| compound | space group | case | functional | result | experimental value |
|---|---|---|---|---|---|
| B2 CsI | - | at 2 GPa | r²SCAN | G_Hill 11.81 GPa; Young's modulus E in the Hill approximation 30.00 GPa; elastic modulus C11 34.96 GPa; elastic modulus C12 15.18 GPa; elastic modulus C44 13.29 GPa | CsI (CsCl type, Pm-3m) at ambient pressure: C11 = 24.46 GPa (single crystal, 298 K, adiabatic), C44 = 6.29 GPa (single crystal, 298 K); CsI (Pm-3m) at ambient pressure: Young's modulus = 18 GPa, C12 = 6.36 GPa (single crystal, 298 K); CsI (cubic, Pm-3m) at ambient pressure: shear modulus = 7.1 GPa (polycrystal, 293 K) |
| FrYTe2 | P63/mmc | - | PET-MAD-S 1.6 (machine-learned potential) | G_Hill 15.22 GPa; Young's modulus E in the Hill approximation 38.40 GPa; elastic modulus C11 45.27 GPa; elastic modulus C12 14.26 GPa; elastic modulus C13 17.13 GPa; elastic modulus C33 55.73 GPa | - |
| trigonal WMoSi4C6 | P3m1 | - | MACE-MPA-0 (machine-learned potential) | G_Hill 110.9 GPa; Young's modulus E in the Hill approximation 277.4 GPa; elastic modulus C11 341.8 GPa; elastic modulus C12 95.89 GPa; elastic modulus C13 105.5 GPa; elastic modulus C33 372.2 GPa | - |
| chalcopyrite CdSnSb2 | - | - | PBEsol | G_Hill 18.63 GPa; Young's modulus E in the Hill approximation 48.83 GPa; elastic modulus C11 59.22 GPa; elastic modulus C12 35.05 GPa; elastic modulus C13 34.85 GPa; elastic modulus C33 59.21 GPa | - |
| trigonal Cd2HgS2Te | P3m1 | - | PBEsol | G_Hill 14.81 GPa; Young's modulus E in the Hill approximation 40.55 GPa; elastic modulus C11 76.00 GPa; elastic modulus C12 41.24 GPa; elastic modulus C13 36.32 GPa; elastic modulus C33 84.95 GPa | - |
| monoclinic NaLiCd2I6 | Cm | - | PET-MAD-S 1.6 (machine-learned potential) | G_Hill 6.35 GPa; Young's modulus E in the Hill approximation 16.55 GPa; VRH Poisson's ratio 0.303; longitudinal wave velocity of the polycrystalline aggregate 2.245 km/s; polycrystalline transverse sound velocity 1.194 km/s; Debye temperature derived from elastic moduli 118.3 K | - |
| tetragonal TiTaWPt | P4mm | - | MACE-MPA-0 (machine-learned potential) | G_Hill 81.98 GPa; Young's modulus E in the Hill approximation 218.3 GPa; elastic modulus C11 319.7 GPa; elastic modulus C12 170.6 GPa; elastic modulus C13 160.3 GPa; elastic modulus C33 320.3 GPa | - |
| NaLi2TaO4 | C2/m | - | PBEsol | G_Hill 42.11 GPa; Young's modulus E in the Hill approximation 99.98 GPa; largest normal-mode wavenumber at the simulation cell's Brillouin-zone center 720.1 cm-1; VRH Poisson's ratio 0.187; longitudinal wave velocity of the polycrystalline aggregate 4.510 km/s; polycrystalline transverse sound velocity 2.798 km/s | - |
| Nb4Mo | I4/m | - | PET-OMAD-S (machine-learned potential) | G_Hill 41.06 GPa; Young's modulus E in the Hill approximation 113.8 GPa; elastic modulus C11 226.7 GPa; elastic modulus C12 148.2 GPa; elastic modulus C13 124.4 GPa; elastic modulus C33 254.1 GPa | - |
| tetragonal Zn4SnSiO8 | I-4 | - | SevenNet-0 (machine-learned potential) | G_Hill 31.12 GPa; Young's modulus E in the Hill approximation 85.39 GPa; largest normal-mode wavenumber at the simulation cell's Brillouin-zone center 821.4 cm-1; VRH Poisson's ratio 0.372; longitudinal wave velocity of the polycrystalline aggregate 5.572 km/s; polycrystalline transverse sound velocity 2.515 km/s | - |
| monoclinic Li2MgGeS2Se2 | C2 | - | PET-OMAD-S (machine-learned potential) | G_Hill 15.55 GPa; Young's modulus E in the Hill approximation 41.22 GPa; VRH Poisson's ratio 0.326; longitudinal wave velocity of the polycrystalline aggregate 4.364 km/s; polycrystalline transverse sound velocity 2.220 km/s; Debye temperature derived from elastic moduli 264.7 K | - |
| cubic Ti2TaGe | Fm-3m | - | MACE-MPA-0 (machine-learned potential) | G_Hill 53.86 GPa; Young's modulus E in the Hill approximation 147.7 GPa; elastic modulus C11 223.0 GPa; elastic modulus C12 174.7 GPa; elastic modulus C44 91.35 GPa; VRH Poisson's ratio 0.371 | - |
| tetragonal CuNi4Al5 | P4/mmm | - | PET-OMat-S (machine-learned potential) | G_Hill 66.49 GPa; Young's modulus E in the Hill approximation 173.5 GPa; elastic modulus C11 189.5 GPa; elastic modulus C12 130.0 GPa; elastic modulus C13 127.1 GPa; elastic modulus C33 187.6 GPa | - |
| tetragonal Cu3SnTe4 | I-42m | - | PET-OMAD-S (machine-learned potential) | G_Hill 16.12 GPa; Young's modulus E in the Hill approximation 44.07 GPa; elastic modulus C11 67.96 GPa; elastic modulus C12 49.18 GPa; elastic modulus C13 48.88 GPa; elastic modulus C33 67.77 GPa | - |
| orthorhombic MnCuPtAu | Pmmm | - | PET-OMat-S (machine-learned potential) | G_Hill 58.31 GPa; Young's modulus E in the Hill approximation 155.3 GPa; largest normal-mode wavenumber at the simulation cell's Brillouin-zone center 227.7 cm-1; VRH Poisson's ratio 0.332; longitudinal wave velocity of the polycrystalline aggregate 4.045 km/s; polycrystalline transverse sound velocity 2.028 km/s | - |
| cubic Au4Ca4Bi3Sb | P-43m | - | PET-MAD-S 1.6 (machine-learned potential) | G_Hill 26.46 GPa; Young's modulus E in the Hill approximation 68.56 GPa; largest normal-mode wavenumber at the simulation cell's Brillouin-zone center 195.6 cm-1; ΔH_mix relative to AuCaBi (F-43m) and AuCaSb (F-43m) 0.984 meV atom⁻¹; VRH Poisson's ratio 0.295; longitudinal wave velocity of the polycrystalline aggregate 3.251 km/s | - |
| tetragonal Ti2NbSn | P4/mmm | - | PET-OMat-S (machine-learned potential) | G_Hill 52.66 GPa; Young's modulus E in the Hill approximation 137.4 GPa; elastic modulus C11 167.0 GPa; elastic modulus C12 111.7 GPa; elastic modulus C13 76.30 GPa; elastic modulus C33 194.5 GPa | - |
| rhombohedral Fe2Co2Al | R-3m | - | EAM (force field) | G_Hill 67.35 GPa; Young's modulus E in the Hill approximation 176.0 GPa; elastic modulus C11 275.6 GPa; elastic modulus C12 109.5 GPa; elastic modulus C13 85.89 GPa; elastic modulus C33 254.8 GPa | - |
| Mn2CrSn | F-43m | - | PET-OMat-S (machine-learned potential) | G_Hill 34.96 GPa; Young's modulus E in the Hill approximation 90.94 GPa; elastic modulus C11 90.45 GPa; elastic modulus C12 68.71 GPa; elastic modulus C44 72.33 GPa; VRH Poisson's ratio 0.300 | - |
| monoclinic Cs2Al2SeS3 | Pm | - | PBEsol | G_Hill 5.52 GPa; Young's modulus E in the Hill approximation 14.70 GPa; largest normal-mode wavenumber at the simulation cell's Brillouin-zone center 505.7 cm-1; ΔH_mix relative to CsAlS2 (Ama2) and CsAlSe2 (Ama2) -3.142 meV atom⁻¹; VRH Poisson's ratio 0.332; longitudinal wave velocity of the polycrystalline aggregate 2.700 km/s | - |
| rhombohedral Mg2BeHgS4 | R3m | - | PET-OMat-S (machine-learned potential) | G_Hill 19.03 GPa; Young's modulus E in the Hill approximation 51.46 GPa; elastic modulus C11 79.65 GPa; elastic modulus C12 45.03 GPa; elastic modulus C13 39.53 GPa; elastic modulus C33 118.8 GPa | - |
| monoclinic Sr2TlGa3P4 | Cm | - | PET-MAD-S 1.6 (machine-learned potential) | G_Hill 41.83 GPa; Young's modulus E in the Hill approximation 100.9 GPa; largest normal-mode wavenumber at the simulation cell's Brillouin-zone center 320.0 cm-1; ΔH_mix relative to SrGa2P2 (R-3m) and SrTl2P2 (R-3m) 12.88 meV atom⁻¹; VRH Poisson's ratio 0.206; longitudinal wave velocity of the polycrystalline aggregate 4.759 km/s | - |
| orthorhombic Ga2In4N3As3 | Pmm2 | - | PET-OMAD-S (machine-learned potential) | G_Hill 34.47 GPa; Young's modulus E in the Hill approximation 91.51 GPa; VRH Poisson's ratio 0.328; empirically predicted hardness H_V 5.204 GPa; longitudinal wave velocity of the polycrystalline aggregate 4.683 km/s; polycrystalline transverse sound velocity 2.371 km/s | - |
| rhombohedral Mo4SnPb3O16 | R3 | - | PET-OMAD-S (machine-learned potential) | G_Hill 14.98 GPa; Young's modulus E in the Hill approximation 37.10 GPa; largest normal-mode wavenumber at the simulation cell's Brillouin-zone center 898.8 cm-1; ΔH_mix relative to MoSnO4 (P213) and MoPbO4 (P213) -0.982 meV atom⁻¹; VRH Poisson's ratio 0.238; longitudinal wave velocity of the polycrystalline aggregate 2.727 km/s | - |